First-principles data

[PET-OMat-S (machine-learned potential)] monoclinic CdHg₂MgSSe₃ in Pm, monoclinic: transverse acoustic velocity vT in polycrystalline form = 1.604 km/s, θD^el = 175.6 K
[r²SCAN] trigonal InGa₃Al₂P₆ in P3m1, trigonal: average electron effective mass = 0.35 m_0
[PBEsol+D3] chalcopyrite ZnSiAs₂, pressurized to 1.5 GPa: computed energy band gap = 0.95 eV [experiment: ZnSiAs2 (chalcopyrite, I-42d) at ambient pressure: band gap = 1.7 eV (300 K, direct)]
[PBEsol] CaZn2Al2Se6 in P1 (remark: without LO-TO splitting): highest phonon wavenumber at q = 0 (without LO–TO splitting) = 374 1/cm
[PBEsol] Sc2CuAgSn2S6 in Cm, -1% uniaxial strain along [100] (remark: without LO-TO splitting): highest phonon wavenumber at q = 0 (without LO–TO splitting) = 360 1/cm
[HSE06] monoclinic HfZrNiS₄ in Cm, monoclinic, biaxially strained by +2% in the (001) plane: V/N = 19.7 Å^3/atom
[PBEsol] monoclinic Li₂ZnScInSe₄S in Cm, monoclinic: εs = 9.1
[r²SCAN] orthorhombic Y₆Zn₃AlGa₂ in Immm, orthorhombic: N(E) within ~0.4 eV of EF = 0.561 states/eV per atom
[HSE06] Hf4GaP in I422: N(E) within ~0.2 eV of EF = 0.339 states/eV per atom
[HSE03] triclinic Ta₃NbAs₄O₄ in P1, triclinic: V/N = 15.5 Å^3/atom
[PET-OMat-S (machine-learned potential)] monoclinic NiP₂O₆ in C2/m, monoclinic: V/N = 12.8 Å^3/atom
[PET-MAD-S 1.6+D3(BJ) (machine-learned potential)] trigonal BTe in P-3m1, trigonal: κl,avg (300 K) = 48.35 W m⁻¹ K⁻¹, in-plane (⊥ c) lattice thermal conductivity at room temperature = 69.92 W m⁻¹ K⁻¹, κL along the c axis at room temperature = 5.228 W m⁻¹ K⁻¹, Tr(κL)/3 at room temperature with zero isotopic mass variance = 77.53 W m⁻¹ K⁻¹